1. BaLiP (P6₃/mmc): DFT-LDA inverse absorption coefficient α⁻¹ at 30.4 nm from time-dependent density functional theory 93.8 nm, inverse absorption coefficient α⁻¹ at 58.4 nm from time-dependent density functional theory 10.7 nm, R(30.4 nm) from TDDFT 0.29 %, R(58.4 nm) from TDDFT 7.3 %, absorption length ratio L_abs(30.4 nm)/L_abs(58.4 nm) 8.8
2. IrRaB (Cmce): r2SCAN meta-GGA mass density 10.43 g/cm3, cohesive energy (E_coh) 5.34 eV per atom, electronic density of states at the Fermi level N(EF) 0.301 per eV per atom